{"compound": "AuCo2Nb2", "space_group": "#127", "method": "r²SCAN", "d ln M/d ln V": 3.24, "modulus of hydrostatic compression [GPa]": 192}
{"compound": "MgSnC2O6", "space_group": "#148", "method": "HSE06", "theoretical E_gap [eV]": 4.9}
{"compound": "IrNi2Y6", "space_group": "#71", "method": "r²SCAN", "color coordinate L*": 79, "CIE a*": 0.00, "b* coordinate in CIELAB colour space": 3, "C*_ab": 3}
{"compound": "PaPb2Tl3S6", "space_group": "#12", "method": "r2SCAN+rVV10 shifted to the HSE06 gap", "refractive index extrapolated to infinite wavelength": 2.82, "ε_∞": 7.96, "refractive index at 589 nm": 3.08, "double refraction at long wavelengths": 0.044, "birefringence Δn at 589 nm": 0.066, "E_onset (direct absorption, α = 1/μm) [eV]": 2.78}
{"compound": "CaNaOF", "space_group": "#123", "method": "r2SCAN shifted to the HSE06 gap", "refractive index extrapolated to infinite wavelength": 1.61, "ε_∞": 2.58, "refractive index at 589 nm": 1.63, "double refraction at long wavelengths": 0.083, "birefringence Δn at 589 nm": 0.089, "Abbe number V_d": 46}
{"compound": "antiperovskite PbSr3O", "space_group": "#221", "method": "r2SCAN+rVV10", "DOS at E_F [per eV per atom]": 0.003}
{"compound": "Ru2CoMo", "space_group": "#123", "method": "r²SCAN", "bulk modulus B_0 [GPa]": 263}
{"compound": "C11H18Cl2N4OZn", "space_group": "#2", "method": "r2SCAN+rVV10", "energy separation between the two highest valence bands [eV]": 0.06}
{"compound": "NaLi2(NH)(NH2)", "space_group": "Pm", "method": "r²SCAN", "shortest N–H distance [Å]": 1.02, "shortest Li–N distance [Å]": 1.96, "shortest Na–N distance [Å]": 2.58}
{"compound": "Ga4ZnPd3La2", "space_group": "#115", "method": "r²SCAN", "avg. Bader vol. (La) [Å³]": 22.3, "avg. Bader vol. (Pd) [Å³]": 22.3, "avg. Bader vol. (Zn) [Å³]": 17.0, "avg. Bader vol. (Ga) [Å³]": 17.0}
{"compound": "In7Ni5La", "space_group": "#44", "method": "r²SCAN", "La 5d PDOS at E_F (states/eV/La atom)": 0.70, "La 4f PDOS at E_F (states/eV/La atom)": 0.048, "Ni 3d PDOS at E_F (states/eV/Ni atom)": 0.77, "In 5s PDOS at E_F (states/eV/In atom)": 0.040, "In 5p PDOS at E_F (states/eV/In atom)": 0.24}
{"compound": "Al2Ga3", "space_group": "#43", "method": "r²SCAN", "worst-axis ρ_0λ [×10⁻¹⁶ Ω m²]": 7.86}